First-principles data

TiW (Cmmm, no. 65) by MACE-MPA-0 (machine-learned potential) -> energy per atom referenced to the Fd-3m atomic arrangement 9.736 meV per atom